corundum (Al2O3), C at an interstitial site, charge +1, spin 1/2, about C1 symmetry, nucleus: Al with 6 O at 1.84 to 2.03 Å, 2.5 Å from the atom with the most spin by DD-PBE0 on HSE06 geometries (remark: this charge is never the stable one) => ²⁷Al CQ 3.39 MHz, spin density integrated over the atom's Voronoi cell 0.005 electrons